Crystal	Case	Method	Remark	Mean cation Bader charge in cation plane 7 [e]	Mean cation Bader charge in cation plane 8 [e]
wurtzite-phase Ga0.67Sc0.33N (0001) layer between two grounded B-terminated TiB2 (0001) contacts	8 cation planes thick, ordered alloy with zigzag chains of the rarer cation, AlB2-type TiB2 strained to fit the film, single domain, planes counted from the interface that the polarization points away from	r2SCAN+rVV10	not checked against measurements; the electrode is strained by up to 5.3%; an electrode reconstructed; an interface reacted	1.70	1.61
wurtzite Al0.67Sc0.33N(0001) thin-film capacitor with its top and bottom Mo(110) electrodes shorted together	8 cation planes thick, ordered alloy with zigzag chains of the rarer cation, bcc Mo strained to fit the film, abrupt single-domain model, with Hf in place of all the outermost cations at its top interface, polarized away from the top interface, planes counted from the interface that the polarization points away from	r2SCAN+rVV10	not checked against measurements	2.22	2.03